Calculations on the Sc-Mg-Cu compound Sc2MgCu2 (P4/mbm) with DFT (r2SCAN) yield a ρλ product along the least favorable axis of 14.3 ×10⁻¹⁶ Ω m².
Calculations on Sr2Rh4Sb3As (P-4m2) with DFT (r2SCAN) yield a ρλ product along the least favorable axis of 65.5 ×10⁻¹⁶ Ω m².
With DFT (r2SCAN), we obtain for the Ca-Y-Ga compound CaYGa (P63/mmc) a ρλ product along the least favorable axis of 129 ×10⁻¹⁶ Ω m².
Calculations on the La-Mg-Al compound La2MgAl (P4/mmm) with DFT (r2SCAN) yield a ρλ product along the least favorable axis of 27.5 ×10⁻¹⁶ Ω m².
With DFT (r2SCAN), we obtain for L11 PdAg a ρλ product along the least favorable axis of 14.2 ×10⁻¹⁶ Ω m².
Calculations on Zr3Co5B2 (zirconium cobalt boride) (P4/mbm) with DFT (r2SCAN) yield a ρλ product along the least favorable axis of 29.8 ×10⁻¹⁶ Ω m² and a spin polarization P of the electric current of 63 %.
Calculations on the La-Pd-Au compound La3Pd2Au (R-3c) with DFT (r2SCAN) yield a ρλ product along the least favorable axis of 29.5 ×10⁻¹⁶ Ω m².
With r²SCAN+rVV10, we obtain for Sr2Ge2Sb (P4/mbm) a ρλ product along the least favorable axis of 37.1 ×10⁻¹⁶ Ω m².
With DFT (r2SCAN), we obtain for LaRu2RhB2 (Cmmm) a ρλ product along the least favorable axis of 17.4 ×10⁻¹⁶ Ω m².
With DFT (r2SCAN), we obtain for Pd4SnTe (palladium tin telluride) (Cmcm) a ρλ product along the least favorable axis of 24.4 ×10⁻¹⁶ Ω m².
Calculations on SrCu2AlSi (Imm2) with DFT (r2SCAN) yield a ρλ product along the least favorable axis of 15.2 ×10⁻¹⁶ Ω m².
With DFT (r2SCAN), we obtain for Nb4W2Ga3C3 (C2/c) a ρλ product along the least favorable axis of 44.5 ×10⁻¹⁶ Ω m².